DFT results

| Compound | System | Method | Remark | Result |
|---|---|---|---|---|
| reduced-density amorphous InGaZnO4 (ρ = 5.24 g cm⁻³) | O atom (bonded to 2 In and 1 Ga at 1.82 to 2.44 Å), defect-free quenched configuration #4 | LAK on r2SCAN geometries | such values missed their lab check; a learned potential made the glass | ¹⁷O quadrupolar coupling constant C_Q 5.53 MHz |
| amorphous In-Ga-Zn oxide (In:Ga:Zn = 5:1:3) | O atom (bonded to 3 In; 2.77 Å from the defect) at an O vacancy holding one H (charge +1; as H on metal; the missing O was bonded to 1 Ga and 2 Zn; nearest metals Ga at 1.9 Å, Zn at 2.0 Å, Zn at 2.3 Å, In at 3.0 Å and Ga at 3.4 Å) | LAK on r2SCAN geometries | such values missed their lab check; a learned potential made the glass | ¹⁷O quadrupolar coupling constant C_Q 5.10 MHz |
| amorphous phase of In-Ga-Zn-O with 1:3:6 cation stoichiometry | O atom (bonded to 1 In, 1 Ga and 1 Zn; 3.81 Å from the defect) at interstitial H (charge -1; as H on metal; nearest metals Ga at 1.6 Å, In at 2.4 Å, Zn at 2.9 Å, Ga at 2.9 Å and Ga at 3.0 Å) | LAK on r2SCAN geometries | such values missed their lab check; a learned potential made the glass; usually not the lowest form at this charge | ¹⁷O quadrupolar coupling constant C_Q 4.26 MHz |
| amorphous In-Zn oxide (In:Zn = 2:1) | O atom (bonded to 4 In; 3.74 Å from the defect) at an O vacancy (charge +2; the missing O was bonded to 3 In and 1 Zn; nearest metals Zn at 1.9 Å, In at 2.3 Å, In at 2.6 Å, In at 2.7 Å and In at 3.2 Å) | r2SCAN | such values missed their lab check; a learned potential made the glass; the sign means little, as η is near 1 | ¹⁷O quadrupolar coupling constant C_Q -3.12 MHz; ηQ 0.90 |
| amorphous phase of In-Ga-Zn-O with 1:1:2 cation stoichiometry | O atom (bonded to 3 In and 1 Zn at 1.96 to 2.27 Å), defect-free quenched configuration #3 | r2SCAN with semicore states | such values missed their lab check; a learned potential made the glass; the sign means little, as η is near 1 | ¹⁷O quadrupolar coupling constant C_Q -1.46 MHz |
| amorphous oxide of In and Ga in the atomic ratio 1:5 | O atom (bonded to 3 Ga at 1.80 to 1.95 Å), defect-free quenched configuration #2 | r2SCAN with semicore states | such values missed their lab check; a learned potential made the glass | ¹⁷O quadrupolar coupling constant C_Q 4.81 MHz |
| Ga2O3 (amorphous) | O atom (bonded to 3 Ga; 2.98 Å from the defect) at an O vacancy (charge 0; the missing O was bonded to 3 Ga; nearest metals Ga at 1.3 Å, Ga at 1.7 Å, Ga at 2.4 Å, Ga at 3.3 Å and Ga at 3.7 Å) | LAK on r2SCAN geometries | such values missed their lab check; a learned potential made the glass | ¹⁷O quadrupolar coupling constant C_Q 5.73 MHz |
| amorphous oxide of In and Ga in the atomic ratio 3:1 | O atom (bonded to 3 In and 1 Ga; 3.65 Å from the defect) at interstitial H (charge +1; as a hydroxyl; nearest metals Ga at 2.5 Å, In at 2.7 Å, Ga at 2.9 Å, Ga at 3.2 Å and In at 3.2 Å) | HSE06 on r2SCAN geometries | such values missed their lab check; a learned potential made the glass | ¹⁷O quadrupolar coupling constant C_Q -3.69 MHz |
| amorphous phase of In-Ga-Zn-O with 4:2:3 cation stoichiometry | O atom (bonded to 2 In and 1 Ga at 1.79 to 2.17 Å), defect-free quenched configuration #5 | HSE06 on r2SCAN geometries | such values missed their lab check; a learned potential made the glass | ¹⁷O quadrupolar coupling constant C_Q 5.72 MHz |